Within r2SCAN ΔSCF on r2SCAN+rVV10 geometries, a surface Ta atom (bonded to 10 Ta, and to N of the adsorbate; 0.1 Å above the adsorbate-free surface's top heavy atom) beside intact adsorbed aniline on clean Ta(110) surface (at a coverage of 0.81/nm²) (remark: its lab check passed, but had no case like this) is found to have a Ta 4f7/2 core-level binding energy (CLBE, Fermi-level reference, aligned to one measured peak) of 22.18 eV, a Ta 4f7/2 binding energy shift relative to the substrate peak of 0.62 eV, an initial-state term of ΔEB(Ta 4f7/2) relative to the substrate line of 0.72 eV and a Ta 4f7/2 XPS shift due to final-state effects, measured from the substrate's own peak of -0.10 eV.